1. monoclinic Ga3Co4Hf2 (#12): r2SCAN plasma frequency 2.50 eV, vF,rms 3.24 ×10⁵ m/s, product of electrical resistivity ρ and carrier mean free path λ 27.1 ×10⁻¹⁶ Ω m², minimum plasma frequency 0.65 eV, maximum plasma energy ħω_p 3.39 eV, ρλ product along the best axis 15.4 ×10⁻¹⁶ Ω m²
2. tetragonal GaInRh2Ba (#129): r2SCAN plasma frequency 3.00 eV, vF,rms 3.89 ×10⁵ m/s, product of electrical resistivity ρ and carrier mean free path λ 23.2 ×10⁻¹⁶ Ω m², minimum plasma frequency 1.99 eV, maximum plasma energy ħω_p 3.39 eV, ρλ product along the best axis 18.4 ×10⁻¹⁶ Ω m²
3. Ca4Pt4Ge3 (C2/c): r2SCAN plasma frequency 2.10 eV, vF,rms 3.54 ×10⁵ m/s, product of electrical resistivity ρ and carrier mean free path λ 43.3 ×10⁻¹⁶ Ω m², minimum plasma frequency 1.57 eV, maximum plasma energy ħω_p 2.81 eV, ρλ product along the best axis 26.6 ×10⁻¹⁶ Ω m²
4. orthorhombic Ag7Pt3 (#38): r2SCAN plasma frequency 5.01 eV, vF,rms 7.68 ×10⁵ m/s, product of electrical resistivity ρ and carrier mean free path λ 15.9 ×10⁻¹⁶ Ω m², minimum plasma frequency 4.61 eV, maximum plasma energy ħω_p 5.53 eV, ρλ product along the best axis 13.1 ×10⁻¹⁶ Ω m²